Simulation summary

According to HSE06 hybrid DFT, O vacancy near the amorphous La2O3/amorphous SiO2 interface (distance to interface 1 = 0.5 Å, in a-La2O3, nearest neighbors 2 × La, 1 × Si) (remark: one site in one model; a nearby site is lower; a lower state of another sort isn't counted; not converged with the cell's size; a lower structure may be missing; this method missed its lab check; includes rebonding) has a vertical trap level E_T − E_V(a-La2O3) for charge +2 → +1 of 3.91 eV, an energy gained by relaxing the defect in charge state +1 from the geometry of charge state +2 of 2.72 eV, a vertical trap level E_T − E_V(a-La2O3) for charge +1 → +2 of 1.29 eV and a ΔQ between the relaxed geometries of charge states +2 and +1 of 16.5 amu^½ Å.
At the HSE06 hybrid DFT level, an O vacancy near the interface of amorphous La2O3 on amorphous HfO2 (2.3 Å into the amorphous La2O3 from interface 1, at a site bonded to 4 La) (remark: one site in one model; the glass itself may hold the carrier; not converged with the cell's size; this method missed its lab check) shows a vertical trap level E_T − E_V(a-La2O3) for charge -1 → -2 of 5.00 eV, an energy gained by relaxing the defect in charge state -2 from the geometry of charge state -1 of 0.51 eV, a vertical trap level E_T − E_V(a-La2O3) for charge -2 → -1 of 3.78 eV, an energy gained by relaxing the defect in charge state -1 from the geometry of charge state -2 of 0.71 eV and a ΔQ between the relaxed geometries of charge states -1 and -2 of 3.7 amu^½ Å.